hexagonal ordered Cs2NaAs0.5P0.5 in P-6m2 by PET-OMat-S+D3(BJ) (machine-learned potential) -> elastic constant C44 10.03 GPa, Poisson's ratio (Hill average) 0.230, longitudinal speed of sound in a polycrystal 2.430 km/s, transverse speed of sound in a polycrystal 1.439 km/s, elastic Debye temperature 139.8 K
B8 magnesium telluride, (11-20) in-plane biaxial strain of +3%, no out-of-plane cell relaxation by LDA -> calculated band gap 0.71 eV; vs measured: unstrained MgTe (phase not stated): band gap = 3.49 eV